When chalcopyrite AlAgS2(101) (Ag-terminated, with S beneath, from the bulk band edges) is calculated with r2SCAN meta-GGA, the conduction band minimum below the vacuum level is 3.59 eV.
When the (100) surface of Cu12Sb3AsS16 in Amm2 (ending in CuSbS2 over S, 2 Cu, S, CuSbS2 and S) is calculated with r2SCAN meta-GGA, the work function φ is 5.35 eV.
When alpha″-Fe8N(110) (Fe4N-terminated, with 4 Fe beneath) is calculated with r2SCAN meta-GGA, the work function φ is 4.68 eV.
When V2O5H2 in C2/m is calculated with r2SCAN+U+rVV10, the exfoliation energy per unit area is 60.2 meV Å⁻², the energy cost per atom of exfoliating a layer is 116 meV/atom, the rigid-layer exfoliation energy is 77.4 meV Å⁻² and the monolayer E_vac − E_VBM is 5.17 eV.
We ran HSE06 hybrid DFT on chlorine at the oxygen position (Cl(O)) in lutetium aluminum garnet (Al5Lu3O12) and found that its transition level ε(+/0) measured from the VBM is 5.97 eV, its transition level ε(+/0) measured down from the CBM is 0.67 eV, its transition level ε(0/-) measured from the VBM is 6.05 eV and its transition level ε(0/-) measured down from the CBM is 0.58 eV.
When the hydrogen–indium complex (H(i)–In(Zn)) in ZnSe is calculated with HSE06 hybrid DFT, the total spin moment for q = +2 is 0 μ_B and the total spin moment for q = 0 is 0 μ_B.
We ran r2SCAN+rVV10 with HSE06 band edges on interstitial O in C3H3InO6 in P63 and found that its transition level ε(+/0) measured from the VBM is 0.96 eV, its transition level ε(+/0) measured down from the CBM is 5.85 eV, its transition level ε(0/-) measured from the VBM is 2.99 eV, its transition level ε(0/-) measured down from the CBM is 3.82 eV, its transition level ε(-/2-) measured from the VBM is 4.14 eV and its transition level ε(-/2-) measured down from the CBM is 2.66 eV.
When η2-AlCu(51-1) (CuAl2-terminated, with Cu3Al beneath) is calculated with r2SCAN meta-GGA, the surface energy is 1.44 J m⁻².
We ran r2SCAN+rVV10 with HSE06 band edges on promethium at the calcium position (Pm(Ca)) in Sn2Ca5As6 in Pbam (Wyckoff site 4g, x = 0.13, y = 0.57, z = 0, growth conditions minimizing the defect's E_form) (remark: further charges may be stable) and found that its E_form (EF at midgap) is 0.68 eV.
When lithium at the cadmium position (Li(Cd)) in GaCdSbS in R3m is calculated with DD-RSH-CAM, the transition level ε(0/-) measured from the VBM is 0.03 eV and the transition level ε(0/-) measured down from the CBM is 0.99 eV.
When columbite-type Nb2NiO6(010) (terminated by 6 O, with Ni beneath, from the bulk band edges) is calculated with r2SCAN+U, the VBM depth below vacuum is 8.24 eV.
We ran r2SCAN+rVV10 with HSE06 band edges on a sulfur vacancy (V(S)) in Al2Ag2Te3S in C2 and found that its emission FWHM at 300 K for hole capture in charge state -1 is 0.25 eV.